| crystal | space group | functional | shear modulus μ [GPa] | Young's modulus E [GPa] |
|---|---|---|---|---|
| SrGaSn | #194 | r2SCAN+rVV10 | 32 | 78 |
| Ca4Fe3CrO10 | #14 | r2SCAN+U | 63 | 164 |
| Ca2HgZnTe4 | I-42m | DFT-r2SCAN | 4 | 13 |
| La3Pt8Ga3 | #12 | r2SCAN+rVV10 | 39 | 106 |
| Pb3SnSe4 | #221 | r2SCAN+rVV10 | 31 | 78 |
| GeMo4S8 | F-43m | r2SCAN+rVV10 | 60 | 149 |
| CePd2Ga3 | #191 | DFT-r2SCAN | 55 | 143 |
| Hf3B4 | #71 | DFT-PBEsol | 197 | 456 |
| Tl3S4 | #166 | r2SCAN+rVV10 | 16 | 42 |
| Ni5SiB | #9 | DFT-r2SCAN | 66 | 180 |
| Hf3NiC | #63 | DFT-r2SCAN | 90 | 228 |
| lithium hexafluoroniobate | #148 | r2SCAN+rVV10 | 23 | 51 |
| SrIrGa3 | I4mm | DFT-r2SCAN | 30 | 81 |
| ilmenite-type sodium niobate | #148 | DFT (LDA) | 44 | 115 |
| Sc2Ir5GeB2 | #127 | DFT-r2SCAN | 122 | 315 |
| Pr3Th5As8 | R-3m | r2SCAN+rVV10 | 54 | 136 |
| TaPt3 | Pmmn | DFT-r2SCAN | 97 | 260 |
| WMo2O8 | #65 | r2SCAN+rVV10 | 91 | 242 |
| LiYbBi | #62 | r2SCAN+rVV10 | 29 | 69 |
| TaRhGe | #62 | DFT-r2SCAN | 101 | 266 |
| antiperovskite Ca3SnO | #221 | r2SCAN+rVV10 | 53 | 125 |
| SrPd2Zn2 | #139 | r2SCAN+rVV10 | 23 | 62 |
| W2TeS3 | #44 | r2SCAN+rVV10 | 28 | 70 |
| Ba6Zn2Ga | I4/mmm | r2SCAN+rVV10 | 10 | 24 |